Compound & Space group & System & Theory & Result \\
\hline
B2 TbZn & - & (110) facet, TbZn-terminated, with TbZn beneath & r²SCAN & change in distance of the outermost Zn atoms from the slab midplane on relaxation -0.15 Å; change in distance of the outermost Tb atoms from the slab midplane on relaxation 0.00 Å \\
rhombohedral CdAlSbTe & R3m & (11-20) facet, CdAlSbTe-terminated, with CdAlSbTe beneath & r2SCAN+rVV10 & change in distance of the outermost Cd atoms from the slab midplane on relaxation -0.46 Å; change in distance of the outermost Al atoms from the slab midplane on relaxation -0.63 Å; change in distance of the outermost Sb atoms from the slab midplane on relaxation 0.18 Å; change in distance of the outermost Te atoms from the slab midplane on relaxation 0.36 Å \\
monoclinic La4Co2Sn5 & C2/m & (001) facet, Sn-terminated, with 2 La beneath & r²SCAN & change in distance of the outermost Sn atoms from the slab midplane on relaxation -0.13 Å \\
ThCr2Si2-type LaCo2P2 & I4/mmm & (101) facet, P-terminated, with Co beneath & r²SCAN & change in distance of the outermost P atoms from the slab midplane on relaxation 0.01 Å \\
CeCuSb2 & P4/nmm & (100) surface, ending in CeCuSb2 over CeCuSb2 & r²SCAN & change in distance of the outermost Cu atoms from the slab midplane on relaxation -0.49 Å; change in distance of the outermost Ce atoms from the slab midplane on relaxation -0.17 Å \\
VO2 & I4/m & (110) surface, ending in O over V & r2SCAN+U & change in distance of the outermost O atoms from the slab midplane on relaxation 0.07 Å \\
Co5Al4Ge & P4/mmm & (001) surface, ending in half a plane of Ge over Co & r²SCAN & change in distance of the outermost Ge atoms from the slab midplane on relaxation -0.21 Å \\
L12 Ni3Ge & Pm-3m & (110) surface, ending in half a plane of Ni over NiGe & r²SCAN & change in distance of the outermost Ni atoms from the slab midplane on relaxation -0.21 Å \\
Pb5ZrTi4O15 & Cmm2 & (010) surface, ending in half a plane of O over PbTiO, 2 O, PbTiO, 2 O and PbZrO & r²SCAN & change in distance of the outermost O atoms from the slab midplane on relaxation -0.20 Å \\
monoclinic Y6Bi2SbTe3 & C2/m & (001) facet, terminated by a half layer of Te, with Y and Bi beneath & r2SCAN+rVV10 & change in distance of the outermost Te atoms from the slab midplane on relaxation 0.02 Å \\
MgBr2 & P-3m1 & (0001) surface, ending in Br over Mg & r2SCAN+rVV10 & change in distance of the outermost Br atoms from the slab midplane on relaxation 0.00 Å \\
tetragonal SrPtAuSn2 & P4/nmm & (001) facet, terminated by a half layer of Au, with Sn beneath & r²SCAN & change in distance of the outermost Au atoms from the slab midplane on relaxation -0.58 Å \\
LiTa3O8 & C2/c & (010) surface, ending in 2 O over 2 O and 2 Ta & r²SCAN & change in distance of the outermost O atoms from the slab midplane on relaxation 0.61 Å \\
Ba3MgIr2O9 & P63/mmc & (11-20) surface, ending in 3 O over Ba3MgIr2O3 & r²SCAN & change in distance of the outermost O atoms from the slab midplane on relaxation -0.08 Å \\
CaCr(PO4)2 & C2/m & (11-2) surface, ending in O over O & r²SCAN & change in distance of the outermost O atoms from the slab midplane on relaxation -0.22 Å \\
orthorhombic CoGaAl2 & Cmcm & (010) facet, Ga-terminated, with 2 Al beneath & r²SCAN & change in distance of the outermost Ga atoms from the slab midplane on relaxation -0.20 Å \\
Bi2WO6 & C2/m & (010) surface, ending in Bi2WO6 over Bi2WO6 & r²SCAN & change in distance of the outermost W atoms from the slab midplane on relaxation -0.15 Å \\
hexagonal Ta5S8 & P63/mmc & (10-10) facet, terminated by a half layer of Ta, with 2 S beneath & r²SCAN & change in distance of the outermost Ta atoms from the slab midplane on relaxation -0.24 Å \\
Al2TeSe2 & I41md & (110) surface, ending in half a plane of Se over Al & r2SCAN+rVV10 & change in distance of the outermost Se atoms from the slab midplane on relaxation 0.06 Å \\
Li4NbO4 & I4/m & (110) surface, ending in Li over O & r²SCAN & change in distance of the outermost Li atoms from the slab midplane on relaxation -0.22 Å \\
rhombohedral Mg2SeS & R-3m & (10-11) facet, terminated by a half layer of Se, with Mg beneath & r²SCAN & change in distance of the outermost Se atoms from the slab midplane on relaxation 0.34 Å \\
cubic perovskite SrCrO3 & Pm-3m & (110) facet, terminated by a half layer of O, with SrCrO beneath & r²SCAN & change in distance of the outermost O atoms from the slab midplane on relaxation -0.25 Å \\
La2NiO3F2 & Cccm & (131) surface, ending in OF over F & r2SCAN+U & change in distance of the outermost F atoms from the slab midplane on relaxation -0.25 Å; change in distance of the outermost O atoms from the slab midplane on relaxation -0.23 Å \\
monoclinic NiPt3B2 & C2/m & (001) facet, PtB-terminated, with Ni beneath & r²SCAN & change in distance of the outermost B atoms from the slab midplane on relaxation -0.61 Å; change in distance of the outermost Pt atoms from the slab midplane on relaxation 0.01 Å \\
rhombohedral FeRh4Ge2 & R-3m & (0001) facet, Rh-terminated, with Ge beneath & r²SCAN & change in distance of the outermost Rh atoms from the slab midplane on relaxation -0.11 Å \\
orthorhombic Co3Ga & Pmmn & (001) facet, CoGa-terminated, with 2 Co beneath & r²SCAN & change in distance of the outermost Co atoms from the slab midplane on relaxation -0.21 Å; change in distance of the outermost Ga atoms from the slab midplane on relaxation 0.09 Å \\
cristobalite-type BAsO4 & - & (100) facet, O-terminated, with O beneath & r²SCAN & change in distance of the outermost O atoms from the slab midplane on relaxation 0.08 Å \\
tetragonal Zr2FeNiIr2Al2 & P-4m2 & (001) facet, terminated by a half layer of NiIr, with ZrAl beneath & r²SCAN & change in distance of the outermost Ni atoms from the slab midplane on relaxation -0.29 Å; change in distance of the outermost Ir atoms from the slab midplane on relaxation -0.25 Å \\
orthorhombic La2Co3 & Cmce & (010) facet, La-terminated, with Co beneath & r²SCAN & change in distance of the outermost La atoms from the slab midplane on relaxation 0.04 Å \\
half-Heusler TaCoSn & F-43m & (100) facet, terminated by a half layer of Co, with TaSn beneath & r²SCAN & change in distance of the outermost Co atoms from the slab midplane on relaxation -0.09 Å \\
anti-CdI2-type Ti2O & - & (0001) facet, terminated by a half layer of O, with Ti beneath & r²SCAN & change in distance of the outermost O atoms from the slab midplane on relaxation -0.29 Å \\
tetragonal Sc5Ir4Si10 & P4/mbm & (110) facet, terminated by a half layer of Sc, with 2 Si beneath & r²SCAN & change in distance of the outermost Sc atoms from the slab midplane on relaxation -0.25 Å \\